{"compound": "YRh2PtB", "space_group": "P4/mmm", "system": "in the LaRh2PtB lattice", "method": "r²SCAN", "D(E) averaged from about 0.2 eV below to about 0.2 eV above EF [states/eV per atom]": 0.063}
{"compound": "LaRhP", "space_group": "I41md", "system": "-0.8% uniaxial deformation along [110]", "method": "PBEsol", "D(E) averaged from about 0.2 eV below to about 0.2 eV above EF [states/eV per atom]": 0.547, "strain-induced change in total energy [meV per atom]": 0.436, "uniaxial tensile stress (negative in compression) [GPa]": -0.956}